Q: What does DFT (LDA) give for In2Ge2Ga2Te3Se3 (Amm2) (remark: doubtful: it includes the strain energy of another functional's geometry)?
A: The InGeGaTe3–InGeGaSe3 mixing energy (I4mm endmembers as reference) is 17.11 meV atom⁻¹.